Simulation summary

When the reaction O-H* + ZrCp(NMe2)3 → O-Zr(C5H5)(NMe2)2* + HNMe2 (first ligand exchange) on hydroxylated (010) surface of β-Ga$_2$O$_3$ with terminal and bridging OH densities of 5.8 and 5.8 nm⁻², respectively (1.37 nm² surface cell) is calculated with rev-vdW-DF2//r2SCAN+rVV10 (remark: r2SCAN+rVV10 missed its lab check on barriers; a barrierless path may exist; a lower path may exist; the path ends above the lowest product, and the step's own rise may be far lower), the max(E$_j$ − E$_i$) over all states i and later states j of the reaction path, including the desorbed state is 0.26 eV.
When the reaction O-H* + Cu(hfac)2 → O-Cu(hfac)* + Hhfac (first ligand exchange) on α-cristobalite SiO$_2$(101) with single silanols (one OH per surface Si) at 4.9 per nm² (1.63 nm² surface cell) is calculated with RPBE//r2SCAN+rVV10 (remark: r2SCAN+rVV10 missed its lab check on barriers; the saddle may be that of another motion), the max(E$_j$ − E$_i$) over all states i and later states j of the reaction path, including the desorbed state is 1.63 eV.
We ran rev-vdW-DF2 on N out-diffusion at Si-terminated PtSi(011) (b < a < c convention, N at 1.3 atoms/nm², hopping from its ground-state site 2.37 to 4.73 Å deep to that within 2.37 Å) (remark: not checked against measurements) and found that its energy barrier for the entire pathway, neglecting zero-point vibrational energy is 0.90 eV, its ZPE correction to E$_a$ is -0.03 eV and its kinetic prefactor (300 °C) is 9.4e+12 s⁻¹.
We ran rev-vdW-DF2//r2SCAN+rVV10 on the ligand transfer F* + SnCl4 → Cl* + SnFCl3, which hands Cl to a top Hf atom (originally bonded to 5 F and 3 O) on F-covered monoclinic HfO$_2$($\bar{1}$11), 18.3 F atoms/nm² (1.31 nm² surface cell) (remark: r2SCAN+rVV10 missed its lab check on barriers; a higher saddle may lie on the way; a lower path may exist; a more strongly bound state lies off this path; the saddle may be that of another motion; the starting site has a lower form; the surface is metastable, as it has a lower form) and found that its largest cumulative energy rise from any state to a later one on the reaction and desorption pathway is 1.14 eV.
We ran RPBE//r2SCAN+rVV10 on the ligand transfer F* + HBr → Br* + HF, which hands Br to the added Zr atom (originally bonded to 6 F) on β-ZrF$_4$(100) with one added ZrF$_4$ unit (1.54 nm² surface cell) (remark: r2SCAN+rVV10 missed its lab check on barriers; a more strongly bound state lies off this path) and found that its largest cumulative energy rise from any state to a later one on the reaction and desorption pathway is 0.43 eV.
When B out-diffusion at the stepped Rh(211) surface (absorbed B (up to 2.15 Å deep) to adsorbed, each in its lowest-energy site, 1.4 atoms/nm²) is calculated with RPBE on rescaled rev-vdW-DF2 geometries (remark: not checked against measurements), the energy barrier for the entire pathway, neglecting zero-point vibrational energy is 0.57 eV.
We ran r2SCAN+rVV10 on rescaled rev-vdW-DF2 geometries on near-surface diffusion of atomic S into the Nb(110) slab (1.6 S/nm², most stable surface site → most stable subsurface site within the top 2.15 Å) (remark: not checked against measurements) and found that its energy barrier for the entire pathway, neglecting zero-point vibrational energy is 2.69 eV.
We ran RPBE on rescaled rev-vdW-DF2 geometries on N out-diffusion at the stepped Ru(10$\bar{1}$5) surface (absorbed N (up to 2.15 Å deep) to adsorbed, each in its lowest-energy site, 1.0 atoms/nm²) (remark: the same calculation in rev-vdW-DF2 missed its lab check) and found that its energy barrier for the entire pathway, neglecting zero-point vibrational energy is 0.00 eV.